Simulation summary

Task: estimate the DFT (PBE) result for PtBeGe (space group F-43m, #216).
Answer: formation energy -0.32 eV atom⁻¹